Computed values

Formula; Symmetry; Theory; Result
PbTlCs; Cm, monoclinic; r2SCAN; "avg. on-site spring constant k of Cs 16 N/m; avg. on-site spring constant k of Tl 40 N/m; avg. on-site spring constant k of Pb 56 N/m"
2H-NbS2; -; r2SCAN+rVV10; "avg. on-site spring constant k of Nb 258 N/m; avg. on-site spring constant k of S 160 N/m"
Mn3ZnF8; C222, orthorhombic; r2SCAN+U; "avg. on-site spring constant k of Zn 180 N/m; avg. on-site spring constant k of Mn 163 N/m; avg. on-site spring constant k of F 96 N/m"
ZrCl4; P2/c; r2SCAN+rVV10; "avg. on-site spring constant k of Zr 267 N/m; avg. on-site spring constant k of Cl 91 N/m"
CsCaN3O6; R3, rhombohedral; r2SCAN; "avg. on-site spring constant k of Cs 33 N/m; avg. on-site spring constant k of Ca 114 N/m; avg. on-site spring constant k of N 630 N/m; avg. on-site spring constant k of O 350 N/m"
monoclinic MoRb2O4; -; r2SCAN; "avg. on-site spring constant k of Rb 38 N/m; avg. on-site spring constant k of Mo 984 N/m; avg. on-site spring constant k of O 240 N/m"
Pd2NdSi2; I4/mmm, tetragonal; r2SCAN; "avg. on-site spring constant k of Nd 111 N/m; avg. on-site spring constant k of Pd 106 N/m; avg. on-site spring constant k of Si 141 N/m"
low-temperature monoclinic BiBaO3; P21/c, monoclinic; r2SCAN; "avg. on-site spring constant k of Ba 83 N/m; avg. on-site spring constant k of Bi 298 N/m; avg. on-site spring constant k of O 102 N/m"
Cd4Se3S; Pmn21, orthorhombic; r2SCAN+rVV10; "avg. on-site spring constant k of Cd 91 N/m; avg. on-site spring constant k of Se 119 N/m; avg. on-site spring constant k of S 124 N/m"
BaZn2P2O8; P21/c, monoclinic; r2SCAN; "avg. on-site spring constant k of Ba 92 N/m; avg. on-site spring constant k of Zn 194 N/m; avg. on-site spring constant k of P 1011 N/m; avg. on-site spring constant k of O 341 N/m"
NaAlO2; P41212; r2SCAN; "avg. on-site spring constant k of Na 64 N/m; avg. on-site spring constant k of Al 468 N/m; avg. on-site spring constant k of O 271 N/m"
FeBaKO3; Cmce, orthorhombic; r2SCAN+U; "avg. on-site spring constant k of K 33 N/m; avg. on-site spring constant k of Ba 102 N/m; avg. on-site spring constant k of Fe 362 N/m; avg. on-site spring constant k of O 151 N/m"